DFT results

Crystal & Symmetry & System & Method & Calculated VBM–CBM gap [eV] & expt. \\
\hline
BiTaO4 & Pbcn & - & r2SCAN & 3.33 & BiTaO4 (phase not stated): band gap = 2.7 eV \\
KBaTiNbO6 & F-43m & - & PBEsol & 1.62 & - \\
Sr2HfRuO6 & C2/m & +4.5% biaxial strain in the (001) plane & MS2 & 0.00 & - \\
Pt8GeSi7 & Pm & biaxially strained by +2.4% in the (001) plane, cell otherwise fixed & PBE & 0.00 & - \\